Simulation summary

Compound & Symmetry & Case & Theory & Calculated band gap [eV] \\
\hline
InAl$_{3}$P$_{2}$Sb$_{2}$ & No. 8 & (001) in-plane biaxial strain of +2% & r2SCAN+SOC & 1.19 \\